Simulation summary

Formula	Space group	System	Theory	Remark	Result
TaV5C3	R3	in the TaNb5C3 lattice	DFT-HSE06	-	computed VBM–CBM gap 0.00 eV
CaNi4S6O2	R-3m	-	HSE03	doubtful	mean atomic volume 18.8 A^3/atom
RuAl3	P42/mnm	-	PET-OMAD-S (machine-learned potential)	-	mean atomic volume 17.1 A^3/atom
GeS2	P3121	-	CHGNet 0.3.0 (machine-learned potential)	-	softest optical mode frequency at q = 0 (negative if unstable) 55.10 cm⁻¹